* a free-standing (111) film of 6 cation layers cut from polar orthorhombic (Pca21) Hf0.5Zr0.5O2, polar axis c, Hf and Zr in alternate planes, 1×2 cell, with 2 × (OH⁻ added on the positive face and H⁺ added on the negative face), doped with 2 Y for Hf and 1 O vacancy per 91 Å² cell, dopants in the outermost cation layer at the polarization's positive face: LDA on r2SCAN+rVV10 geometries (remark: the same calculation in r2SCAN+rVV10 missed its lab check; includes a lasting rearrangement of the host) segregation energy from the film's middle (negative if favorable) -1.728 eV per Y
* a free-standing (111) film of 6 cation layers cut from polar orthorhombic (Pca21) ZrO2, polar axis c, 1×2 cell, with 2 × (OH⁻ added on the positive face and H⁺ added on the negative face), doped with 2 Y for Zr and 1 O vacancy per 92 Å² cell, dopants in the outermost cation layer at the polarization's negative face: PBEsol on r2SCAN+rVV10 geometries (remark: the same calculation in r2SCAN+rVV10 missed its lab check; includes a lasting rearrangement of the host) segregation energy from the film's middle (negative if favorable) -1.006 eV per Y
* (0001) slab in vacuum with 7 cation layers cleaved from bulk wurtzite AlN (space group P6_3mc), 2×2 supercell, 3 OH⁻ added on the face P points toward and 3 H⁺ on the opposite face, 1 substitutional Y_Al per 33 Å² in the outermost cation layer of the face P points toward: PBEsol on r2SCAN+rVV10 geometries (remark: the same calculation in r2SCAN+rVV10 missed its lab check; includes a lasting rearrangement of the host) segregation energy from the film's middle (negative if favorable) -3.328 eV per Y